Task: estimate the r2SCAN result for the 10 non-hydroxyl O atoms (those within 4 Å of the defect) at interstitial H (charge -1; as a hydroxyl; nearest metals Zn at 2.5 Å, In at 2.7 Å, In at 2.7 Å, Zn at 3.1 Å and In at 3.3 Å) in a-InGaZnO4 (low density, 5.24 g/cc) (remark: not checked against measurements; a learned potential made the glass; it may ionize in a larger cell; metals trap two of the electrons, and in HSE06 such forms are almost never as stable as charge +1; includes a lasting rearrangement of the glass; without the cell's charged background, about 0.2 eV higher per unit of positive charge).
Answer: mean initial-state O 1s binding-energy shift (relative to the same atoms without the defect) -0.09 eV